| Compound | Space group | Case | Theory | Remark | Result | lab value |
|---|---|---|---|---|---|---|
| HfTa2C3 | - | slab cut parallel to the (001) plane, approx. thickness: 10 Å, orientation: {110} (parent cubic basis), substitution: Al for outermost Ta | PBEsol | - | density of states within about 0.2 eV of the Fermi energy 0.523 states/eV per atom | - |
| β-Si3N4 (0001) | - | film 4.4 angstroms in thickness | PBE | - | surface energy 2.85 J/m² | Si3N4 (phase not stated): mean surface energy 1.8 J/m² (clean powder surface) |
| β-Sn | I41/amd | (100) surface, 8.7 Å film | WC | doubtful: it includes the strain energy of another functional's geometry | surface energy 0.53 J/m² | Sn (I41/amd): mean surface energy 0.673 J/m² (at melting point, in vacuum, zero creep) |
| LaTeCl | Pnma | - | PBEsol | - | calculated maximum gap around the Fermi energy 0.674 eV; calculated HOMO-LUMO energy gap ΔE_HL 0.674 eV | - |
| rhombohedral SnHgSeTe | #160 | nanosheet, 1-layer | PBE+D3(BJ) | - | cleaving energy 0.34 J/m² | - |
| alpha-PbO2-type SnO2 (1 0 0) | #60 | film 9.6 angstroms in thickness | PBEsol+D3(BJ) | - | conduction band minimum below the vacuum level 6.93 eV | SnO2 (P42/mnm): electron affinity 4.8 eV |
| monoclinic HfTa4C5 | #12 | - | PBEsol | - | mean atomic volume 11.2 Å³/atom | - |
| Zn3O2S | Imm2 | (100) surface, 3.5 Å film | PBE | - | ionization potential 6.21 eV | - |